When Mg5Se2Te3 (I-4m2) is calculated with HSE06 hybrid DFT, the calculated Eg is 3.04 eV.